Relaxed structures from a DFT study of the Ga vacancy at the As core of the Frank partial of vacancy type in GaAs (F-43m)

They can include metastable forms and reference structures, such as a clean host or a free molecule. Learned potentials proposed many of the starting structures, and made any amorphous part.

The defect in the dipole's cell (As308Ga307, charge -1), relaxed in r2SCAN:
615
Lattice="21.3215 -21.2769 -1.8854 20.0624 21.2769 1.9412 0 0 16.0337" pbc="T T T"
Ga 10.26 -3.686 -0.068
Ga 24.003 -14.367 0.037
Ga 14.824 -7.399 0.041
Ga 7.858 -6.674 0.026
As 21.72 -5.313 0.046
As 14.847 -4.966 0.033
Ga 24.024 -4.553 0.048
Ga 17.192 -4.331 0.044
As 7.894 -4.214 0.012
Ga 3.343 -2.998 0.011
As 24.097 -2.114 0.034
Ga 29.523 -1.665 0.029
Ga 19.549 -1.17 0.043
Ga 26.356 -1.217 0.021
Ga 12.632 -0.765 0.032
As 3.472 -0.527 0.017
As 37.717 -0.325 0.039
As 19.112 -18.329 0.08
Ga 21.504 -17.578 0.078
As 21.621 -15.117 0.056
Ga 16.964 -14.098 0.064
As 24.035 -11.894 0.057
As 17.027 -11.633 0.058
Ga 26.38 -11.086 0.066
Ga 19.38 -10.952 0.058
Ga 12.44 -10.416 0.064
As 26.326 -8.607 0.06
As 19.401 -8.499 0.053
As 12.455 -7.964 0.071
Ga 21.729 -7.763 0.056
Ga 28.529 -7.544 0.079
As 33.115 -7.306 0.09
Ga 35.32 -6.175 0.075
As 28.5 -5.147 0.059
Ga 30.549 -3.834 0.065
As 35.298 -3.668 0.064
Ga 37.657 -2.814 0.056
As 17.233 -1.908 0.05
As 12.656 1.567 0.763
As 13.921 7.711 1.835
Ga 27.557 -14.422 1.926
Ga 16.197 8.592 1.907
As 21.038 17.55 1.948
As 25.158 -15.167 2.049
As 8.961 -7.589 2.038
Ga 11.311 -6.986 2.045
As 11.322 -4.506 2.041
Ga 13.732 -4.138 2.045
As 4.487 -3.873 2.02
Ga 6.871 -3.22 2.027
As 20.68 -2.019 2.041
As 13.691 -1.741 2.043
Ga 22.99 -1.255 2.042
Ga 16.063 -1.065 2.028
As 7.121 -0.734 2.024
As 34.068 -0.27 2.037
Ga 4.765 0.256 2
Ga 38.957 0.472 2.043
Ga 31.869 1.012 2.022
As 22.969 1.174 2.024
As 16.211 1.334 2.018
Ga 25.278 1.951 2.022
Ga 18.487 2.11 2.013
As 4.918 2.726 1.981
As 32.154 3.491 2.01
Ga 7.282 3.558 1.99
Ga 34.543 4.044 2.013
As 25.279 4.358 2.004
As 18.466 4.539 1.981
Ga 27.628 4.924 2.004
Ga 13.698 5.288 1.998
Ga 20.769 5.303 1.987
As 7.594 6.004 1.956
As 34.663 6.527 1.999
As 27.716 7.355 1.989
As 20.814 7.741 1.967
Ga 30.099 7.856 1.993
Ga 23.134 8.47 1.978
As 30.131 10.31 1.984
As 23.181 10.91 1.969
As 16.326 11.048 1.957
Ga 11.788 11.524 2.006
Ga 25.521 11.582 1.974
Ga 18.622 11.865 1.961
As 25.556 14.025 1.963
As 18.644 14.327 1.955
Ga 20.978 15.093 1.958
As 22.676 -18.413 2.09
Ga 17.946 -17.479 2.083
As 18.085 -15.002 2.068
Ga 20.456 -14.279 2.062
As 20.518 -11.814 2.062
As 27.58 -11.843 2.058
As 13.564 -11.339 2.058
Ga 22.868 -11.062 2.058
Ga 15.921 -10.719 2.063
Ga 29.721 -10.493 2.138
As 22.87 -8.598 2.06
As 15.939 -8.268 2.059
As 29.759 -8.046 2.097
Ga 25.185 -7.784 2.062
Ga 18.289 -7.626 2.058
Ga 31.899 -6.692 2.09
As 25.163 -5.325 2.057
As 18.301 -5.185 2.052
Ga 20.619 -4.459 2.053
Ga 27.404 -4.353 2.067
As 31.882 -4.189 2.075
Ga 34.061 -2.884 2.062
As 27.714 -1.924 2.05
As 11.248 4.946 2.083
As 9.783 10.083 2.179
As 10.409 7.733 3.084
As 12.644 1.589 3.255
Ga 12.691 8.432 3.805
Ga 14.971 2.183 3.918
Ga 10.943 3.383 3.939
As 15.04 4.577 3.929
As 17.366 7.803 3.917
As 17.515 17.627 3.948
Ga 19.879 18.407 3.949
As 19.969 20.88 3.934
Ga 26.353 -11.078 4.044
Ga 12.448 -10.402 4.046
As 12.46 -7.949 4.026
Ga 7.862 -6.661 4.046
As 7.901 -4.195 4.047
Ga 3.345 -2.983 4.019
As 17.226 -1.894 4.022
Ga 29.522 -1.669 4.019
Ga 19.544 -1.161 4.027
Ga 12.657 -0.725 4.048
As 3.48 -0.507 3.993
As 37.711 -0.331 4.045
Ga 1.157 0.394 3.983
As 30.529 0.52 4.033
Ga 35.363 0.541 4.033
As 26.38 1.157 4.044
As 19.526 1.271 4.047
Ga 21.831 2.018 4.023
As 8.519 2.6 3.973
As 35.622 3.067 4.023
Ga 3.748 3.635 3.964
As 28.723 4.122 4.029
As 21.875 4.452 3.998
Ga 31.115 4.484 4.027
Ga 24.188 5.187 4.02
Ga 17.326 5.371 3.966
As 31.214 6.938 4.004
Ga 33.583 7.48 4.008
As 24.253 7.616 3.982
Ga 26.597 8.265 3.971
Ga 19.678 8.585 3.961
As 26.641 10.695 3.972
As 12.985 10.842 3.982
As 19.75 11.032 3.969
Ga 29.018 11.232 3.985
Ga 22.073 11.783 3.973
Ga 15.195 11.852 3.967
As 22.116 14.237 3.965
As 15.182 14.319 3.962
Ga 24.467 14.94 3.971
Ga 17.493 15.163 3.959
As 19.111 -18.333 4.093
Ga 21.501 -17.581 4.093
As 21.606 -15.119 4.074
Ga 23.975 -14.36 4.052
Ga 16.966 -14.103 4.073
As 24.018 -11.891 4.067
As 17.031 -11.638 4.066
Ga 19.386 -10.955 4.07
As 26.319 -8.602 4.072
As 19.405 -8.501 4.065
Ga 21.735 -7.768 4.069
Ga 28.522 -7.541 4.108
Ga 14.825 -7.378 4.069
As 33.088 -7.368 4.085
Ga 35.293 -6.207 4.074
As 21.723 -5.318 4.061
As 28.495 -5.145 4.084
As 14.841 -4.94 4.072
Ga 24.029 -4.561 4.068
Ga 17.189 -4.318 4.051
Ga 30.548 -3.838 4.086
Ga 10.265 -3.654 4.142
As 35.286 -3.689 4.062
Ga 37.646 -2.825 4.063
As 24.096 -2.121 4.056
Ga 26.354 -1.224 4.062
Ga 8.232 0.116 4.11
As 10.332 -1.23 4.768
Ga 28.598 1.835 4.792
Ga 9.603 7.632 5.489
As 13.878 7.583 5.806
Ga 7.384 3.634 5.946
As 7.433 6.18 5.855
Ga 16.164 8.532 5.906
Ga 27.54 -14.339 5.99
As 8.982 -7.593 6.044
As 4.47 -3.869 6.026
Ga 6.833 -3.18 6.038
As 20.644 -2.023 6.046
Ga 16.175 -1.004 6.032
As 6.915 -0.654 6.045
As 34.126 -0.306 6.047
Ga 4.664 0.337 6.002
Ga 31.927 0.888 6.034
As 22.919 1.166 6.028
As 15.995 1.401 6.036
Ga 25.199 1.916 6.032
Ga 18.337 2.132 6.022
As 4.957 2.815 5.965
As 32.152 3.425 6.02
Ga 34.529 4.033 6.026
As 25.312 4.344 6.011
As 18.443 4.556 5.989
Ga 13.825 5.13 5.957
Ga 27.648 5.06 6.009
Ga 20.755 5.295 5.996
As 34.664 6.518 6.015
As 27.703 7.455 5.995
As 20.819 7.736 5.96
Ga 30.103 7.876 6.001
Ga 23.139 8.474 5.979
As 9.598 10.1 5.99
As 30.141 10.326 5.992
As 23.188 10.913 5.978
As 16.301 11.001 5.965
Ga 11.713 11.43 5.951
Ga 25.533 11.568 5.984
Ga 18.602 11.847 5.974
As 25.565 14.019 5.977
As 18.634 14.312 5.964
Ga 20.972 15.09 5.966
As 21.038 17.55 5.954
As 22.699 -18.407 6.098
Ga 17.945 -17.477 6.093
As 25.168 -15.157 6.059
As 18.086 -15 6.082
Ga 20.458 -14.278 6.083
As 20.525 -11.813 6.079
As 27.536 -11.816 6.073
As 13.555 -11.318 6.064
Ga 22.876 -11.062 6.081
Ga 15.921 -10.732 6.069
Ga 29.714 -10.575 6.096
As 22.877 -8.599 6.08
As 15.942 -8.286 6.062
As 29.78 -8.11 6.101
Ga 25.196 -7.796 6.089
Ga 18.287 -7.626 6.066
Ga 11.365 -7.102 6.055
Ga 31.898 -6.719 6.087
As 25.17 -5.335 6.079
As 18.294 -5.186 6.057
As 11.408 -4.673 6.05
Ga 20.611 -4.462 6.06
Ga 27.42 -4.382 6.108
As 31.887 -4.209 6.086
Ga 13.732 -3.987 6.058
Ga 34.074 -2.911 6.069
As 27.729 -1.947 6.079
As 13.826 -1.531 6.062
Ga 22.959 -1.263 6.051
Ga 38.961 0.466 6.052
As 12.034 3.476 6.144
As 10.369 -1.198 7.297
Ga 28.597 1.832 7.265
As 10.65 6.938 7.616
Ga 10.273 -3.626 7.948
Ga 8.324 0.211 7.91
Ga 10.685 4.423 7.937
As 17.394 7.799 7.914
Ga 12.791 8.236 7.856
As 12.891 10.708 7.941
As 19.989 20.882 7.944
Ga 7.87 -6.658 8.039
As 14.842 -4.946 8.037
As 7.915 -4.192 8.019
Ga 3.355 -2.964 8.027
As 3.495 -0.481 8.031
Ga 1.163 0.399 8.018
As 30.523 0.513 8.032
As 26.38 1.158 8.028
As 19.527 1.274 8.002
Ga 21.831 2.021 8.026
As 8.579 2.813 7.966
As 35.623 3.062 8.031
Ga 3.782 3.644 7.973
As 28.721 4.128 7.997
As 21.873 4.456 8.005
Ga 31.115 4.484 8.006
As 15.064 4.555 8.001
Ga 24.185 5.191 7.994
Ga 17.344 5.368 8.011
As 31.213 6.939 8.004
Ga 33.578 7.495 8.011
As 24.249 7.619 7.989
Ga 26.595 8.263 8.014
Ga 19.699 8.585 7.952
As 26.643 10.693 7.998
As 19.754 11.033 7.974
Ga 29.017 11.231 7.995
Ga 15.121 11.784 7.954
Ga 22.076 11.786 7.98
As 22.115 14.24 7.972
As 15.152 14.272 7.961
Ga 24.464 14.942 7.974
Ga 17.47 15.141 7.963
As 17.507 17.613 7.954
Ga 19.878 18.405 7.956
As 19.119 -18.33 8.097
Ga 21.513 -17.577 8.099
As 21.629 -15.115 8.088
Ga 24.009 -14.36 8.087
Ga 16.966 -14.098 8.084
As 24.034 -11.892 8.097
As 17.033 -11.634 8.078
Ga 26.374 -11.089 8.11
Ga 19.388 -10.951 8.081
Ga 12.442 -10.411 8.078
As 26.342 -8.617 8.104
As 19.405 -8.498 8.074
As 12.457 -7.956 8.084
Ga 21.735 -7.766 8.082
Ga 14.822 -7.383 8.052
As 33.086 -7.417 8.078
Ga 35.288 -6.231 8.081
As 21.72 -5.315 8.069
As 28.532 -5.21 8.113
Ga 24.025 -4.56 8.078
Ga 17.186 -4.311 8.056
Ga 30.553 -3.849 8.096
As 35.286 -3.706 8.074
Ga 37.644 -2.834 8.071
As 24.089 -2.119 8.058
As 17.217 -1.886 8.059
Ga 29.521 -1.681 8.052
Ga 19.536 -1.159 8.055
Ga 26.347 -1.224 8.055
Ga 12.683 -0.59 8.055
As 37.71 -0.338 8.058
Ga 35.362 0.535 8.057
Ga 14.908 2.152 8.148
Ga 28.582 -7.627 8.15
As 12.558 1.743 8.823
Ga 9.468 7.551 9.652
As 7.381 6.143 9.909
As 14.061 7.695 9.869
Ga 16.311 8.607 9.928
Ga 11.724 11.368 9.95
As 8.965 -7.588 10.049
As 11.325 -4.497 10.049
Ga 13.73 -4.118 10.05
As 4.504 -3.856 10.026
Ga 6.89 -3.191 10.017
As 13.69 -1.72 10.037
As 7.167 -0.686 9.986
Ga 4.811 0.299 10.008
Ga 31.868 1.005 10.039
As 22.962 1.181 10.034
As 16.22 1.349 10.032
Ga 25.271 1.959 10.036
Ga 18.493 2.114 10.031
As 4.974 2.796 9.995
As 32.153 3.486 10.026
Ga 7.384 3.573 9.969
Ga 34.541 4.042 10.03
As 25.273 4.365 10.018
As 18.474 4.544 10.016
Ga 27.624 4.925 10.019
Ga 13.971 5.294 10.031
Ga 20.775 5.308 10.013
As 34.665 6.526 10.017
As 27.715 7.356 10.004
As 20.817 7.746 9.971
Ga 30.098 7.857 10.009
Ga 23.137 8.475 9.988
As 9.597 10.006 9.961
As 30.134 10.31 10
As 23.191 10.916 9.985
As 16.312 11.05 9.961
Ga 25.531 11.59 9.99
Ga 18.616 11.875 9.972
As 25.569 14.035 9.978
As 18.643 14.331 9.969
Ga 20.982 15.104 9.973
As 21.047 17.563 9.963
As 22.696 -18.412 10.105
Ga 17.948 -17.479 10.098
As 25.197 -15.179 10.099
As 18.088 -15.002 10.087
Ga 27.592 -14.404 10.099
Ga 20.462 -14.279 10.091
As 27.572 -11.881 10.139
As 20.526 -11.814 10.089
As 13.564 -11.339 10.071
Ga 22.879 -11.063 10.103
Ga 15.919 -10.717 10.076
As 22.879 -8.6 10.089
As 15.936 -8.265 10.068
Ga 25.2 -7.798 10.105
Ga 18.285 -7.62 10.072
Ga 11.314 -6.98 10.056
Ga 31.914 -6.76 10.091
As 25.17 -5.337 10.085
As 18.294 -5.179 10.062
Ga 20.611 -4.453 10.066
Ga 27.424 -4.392 10.102
As 31.897 -4.242 10.084
Ga 34.062 -2.905 10.072
As 20.667 -2.013 10.052
As 27.709 -1.953 10.073
Ga 22.976 -1.249 10.057
Ga 16.06 -1.051 10.056
As 34.065 -0.282 10.052
Ga 38.957 0.47 10.055
Ga 29.811 -10.778 10.164
As 29.843 -8.257 10.16
As 11.562 4.747 10.333
As 12.735 1.494 11.355
As 10.86 6.826 11.509
Ga 12.876 8.299 11.87
As 19.968 20.879 11.947
As 12.458 -7.954 12.037
As 7.896 -4.204 12.044
Ga 3.35 -2.983 12.02
As 17.226 -1.896 12.041
Ga 29.524 -1.686 12.028
Ga 19.543 -1.162 12.047
As 3.489 -0.506 11.979
Ga 1.164 0.395 11.992
As 30.528 0.507 12.047
Ga 35.362 0.538 12.045
Ga 21.838 2.021 12.04
Ga 15.024 2.157 11.973
As 8.544 2.537 11.987
As 35.623 3.065 12.037
Ga 3.779 3.621 12.003
As 28.722 4.119 12.042
As 21.878 4.456 12.023
Ga 31.114 4.483 12.04
Ga 24.19 5.193 12.038
Ga 17.359 5.368 12.026
As 31.212 6.938 12.019
Ga 33.58 7.48 12.022
As 24.25 7.62 11.997
As 17.414 7.802 11.957
Ga 26.596 8.266 11.986
Ga 19.716 8.588 11.982
As 26.645 10.697 11.988
As 12.888 10.753 11.98
As 19.755 11.038 11.977
Ga 29.021 11.233 11.999
Ga 15.134 11.793 11.966
Ga 22.078 11.791 11.985
As 22.125 14.247 11.977
As 15.156 14.277 11.972
Ga 24.478 14.952 11.982
Ga 17.474 15.143 11.971
As 17.507 17.613 11.962
Ga 19.875 18.403 11.962
As 19.116 -18.329 12.105
Ga 21.509 -17.583 12.108
As 21.627 -15.12 12.095
Ga 24.008 -14.372 12.108
Ga 16.962 -14.102 12.086
As 24.046 -11.9 12.107
As 17.026 -11.637 12.08
Ga 19.38 -10.953 12.086
Ga 12.446 -10.405 12.059
As 26.349 -8.624 12.112
As 19.399 -8.499 12.077
Ga 21.727 -7.764 12.084
Ga 28.592 -7.638 12.149
Ga 14.823 -7.382 12.078
As 33.11 -7.327 12.108
Ga 7.859 -6.669 12.052
Ga 35.317 -6.186 12.092
As 21.715 -5.314 12.072
As 28.538 -5.219 12.099
As 14.841 -4.945 12.074
Ga 24.019 -4.554 12.077
Ga 17.188 -4.32 12.066
Ga 30.558 -3.855 12.085
As 35.297 -3.678 12.077
Ga 37.655 -2.818 12.078
As 24.086 -2.116 12.065
Ga 26.344 -1.222 12.064
Ga 12.669 -0.806 12.09
As 37.715 -0.327 12.06
Ga 8.23 0.053 12.111
As 26.377 1.159 12.051
As 19.535 1.271 12.062
Ga 11.005 3.091 12.078
As 15.068 4.554 12.056
Ga 26.394 -11.099 12.152
Ga 10.263 -3.686 12.155
As 10.331 -1.272 12.793
Ga 28.598 1.829 12.801
Ga 9.997 6.258 13.773
As 7.484 5.911 13.937
As 13.992 7.656 13.924
As 4.453 -3.891 14.035
Ga 6.818 -3.232 14.042
As 6.885 -0.726 14.03
Ga 4.633 0.271 14.021
Ga 31.928 0.89 14.046
As 22.923 1.168 14.045
Ga 25.202 1.918 14.043
Ga 18.373 2.123 14.049
As 4.941 2.73 14.005
Ga 7.368 3.436 14.005
As 32.151 3.426 14.033
Ga 34.528 4.033 14.039
As 25.317 4.346 14.026
As 18.457 4.549 14.04
Ga 27.652 5.06 14.023
Ga 13.822 5.234 14.042
Ga 20.768 5.296 14.028
As 34.66 6.518 14.029
As 27.701 7.455 14.01
As 20.826 7.737 13.993
Ga 30.101 7.877 14.016
Ga 23.144 8.473 14.002
Ga 16.259 8.57 13.958
As 30.139 10.326 14.008
As 23.185 10.912 13.992
As 16.306 11.03 13.973
Ga 11.802 11.506 14.025
Ga 25.531 11.566 13.997
Ga 18.609 11.862 13.976
As 25.562 14.015 13.989
As 18.64 14.324 13.976
Ga 20.977 15.095 13.977
As 21.043 17.555 13.966
As 22.691 -18.416 14.113
Ga 17.945 -17.477 14.107
As 25.234 -15.184 14.082
As 18.082 -15 14.093
Ga 20.453 -14.279 14.092
As 27.621 -11.913 14.132
As 20.519 -11.814 14.09
As 13.551 -11.318 14.079
Ga 22.87 -11.06 14.096
Ga 15.916 -10.733 14.083
As 22.871 -8.595 14.087
As 15.937 -8.288 14.075
Ga 25.187 -7.784 14.094
As 8.974 -7.598 14.059
Ga 18.283 -7.629 14.08
Ga 11.362 -7.126 14.07
Ga 31.9 -6.712 14.121
As 25.166 -5.324 14.079
As 18.292 -5.19 14.071
As 11.409 -4.704 14.064
Ga 20.608 -4.462 14.074
Ga 27.417 -4.37 14.075
As 31.891 -4.2 14.095
Ga 13.741 -4.041 14.077
Ga 34.079 -2.904 14.085
As 20.647 -2.024 14.062
As 27.732 -1.938 14.058
As 13.84 -1.594 14.089
Ga 22.961 -1.261 14.064
Ga 16.186 -1.035 14.066
As 34.128 -0.302 14.061
Ga 38.967 0.471 14.064
As 16.036 1.373 14.068
As 11.491 4.309 14.143
As 9.797 10.053 14.147
Ga 27.691 -14.482 14.162
As 29.83 -8.179 14.18
Ga 29.822 -10.701 14.253
As 10.316 -1.271 15.318
Ga 28.598 1.839 15.275
As 10.34 8.002 15.432
Ga 12.752 8.463 15.838
Ga 8.215 0.061 15.957
Ga 1.158 0.392 16.034
As 30.526 0.526 16.046
As 26.383 1.163 16.038
As 19.542 1.263 16.031
Ga 21.843 2.016 16.049
As 35.622 3.065 16.045
Ga 3.773 3.619 16.006
As 28.723 4.132 16.012
As 21.887 4.45 16.028
Ga 31.116 4.486 16.021
Ga 24.196 5.188 16.014
Ga 17.3 5.367 16.029
As 31.212 6.941 16.02
Ga 33.577 7.495 16.027
As 24.25 7.616 16.012
As 17.396 7.799 15.974
Ga 26.595 8.261 16.033
Ga 19.701 8.582 15.99
As 26.637 10.69 16.014
As 12.987 10.877 16.019
As 19.745 11.03 15.985
Ga 29.011 11.227 16.011
Ga 22.068 11.778 15.994
Ga 15.202 11.867 15.988
As 22.106 14.23 15.986
As 15.187 14.334 15.985
Ga 24.453 14.926 15.987
Ga 17.499 15.171 15.982
As 17.522 17.635 15.971
Ga 19.89 18.413 15.971
As 19.996 20.886 15.955
Ga 35.365 0.54 16.072
Ga 14.981 2.18 16.147
As 8.493 2.539 16.059
As 14.989 4.574 16.066
Ga 10.893 3.315 16.321
